Simulation summary

| Formula | Symmetry | Case | Functional | Result |
|---|---|---|---|---|
| InMgSb | #160 | (0001)-plane biaxial strain: -3.6% | HSE06 | theoretical band-gap energy 0.0 eV |
| Nb5CoZn4 | #123 | constrained to the Hf5CoZn4 lattice | PET-OMat-S (machine-learned potential) | elastic stiffness c11 66.71 GPa; elastic stiffness c12 106.3 GPa; elastic stiffness c13 123.3 GPa; elastic stiffness c33 48.18 GPa; elastic stiffness c44 42.16 GPa |